Within DFT (PBEsol), the band of the rock of CH3 bonded to O (2 modes per cell) at the reacting site before the step OMe* + H* → MeOH (earlier: MeOH dissociates at a bond to H) on uncovered (111) face of rhodium (A_cell = 1.0 nm²) (remark: such values missed their lab check in r2SCAN+rVV10) is found to have an intensity-weighted band centre (harmonic) of 1104 cm-1.
Within r2SCAN+rVV10, Pca2₁ ZrO₂ with Si on 3.12% and Ti on 3.12% of the cation sites (relaxed lattice parameters and positions (zero stress), one Zr₃₀SiTiO₆₄ SQS, no configurational averaging) (remark: the polar phase is strongly distorted) is found to have a volume/cation of 33.90 Å^3 and an average polar anion displacement relative to the fluorite structure of 0.175 Å.